We ran rev-vdW-DF2 on CH3OH* → CH3O* + H* on EtCp-precovered Rh(111) (1.9 EtCp/nm²) (surface cell area 1.57 nm²) (remark: this method missed its lab check on clean surfaces' barriers) and found that its activation barrier from the adsorbed reactant is 0.75 eV and its reverse activation barrier from the separately adsorbed products is 0.81 eV. When the reaction Al(C2H5)3* → Al(C2H5)2* + C2H5* on Al/Rh-terminated RhAl(110) precovered with 9.9 F per nm² (surface cell area 1.01 nm²) is calculated with RPBE//rev-vdW-DF2 (remark: the surface itself rearranges; the layer rearranges into a lower form than its reference; it may split as it lands; the layer has a lower arrangement that the search missed; counts from the reactant's rearranged layer; the top may be too high, as its layer is in a higher form than the reactant's; the search may have missed a lower arrangement of the layer; may include a further rebuilding of the surface), the activation barrier from the adsorbed reactant is 0.10 eV.